DFT results

Compound	Symmetry	Theory	Remark	Lowest optical phonon frequency at Γ (imaginary shown as negative) [cm⁻¹]
SrCuP	P-6m2	GGA-PBEsol	-	131.8
La$_2$AgSi$_2$ (lanthanum silver silicide)	C2/m, No. 12	PET-OMAD-S (machine-learned potential)	-	52.41
RhSeI	P21/m	SevenNet-0+D3(BJ) (machine-learned potential)	doubtful: it relaxed to a cell whose proportions differ from the given one's by over 8%	52.80
Ba$_2$CN$_2$Br$_2$	C2/m, No. 12	GGA-PBEsol	-	61.02
Sr-La compound SrLa$_2$	P$\bar{3}$m1, No. 164	SevenNet-0 (machine-learned potential)	-	24.16
Pd-Ag-Zn compound Pd$_5$Ag$_4$Zn	P4/mmm, No. 123	PET-OMAD-S (machine-learned potential)	-	45.10
Ta2Mo3	P4/mmm	MACE-MPA-0 (machine-learned potential)	-	45.89
AgSn2Bi	P21/m	PET-OMAD-S (machine-learned potential)	-	26.83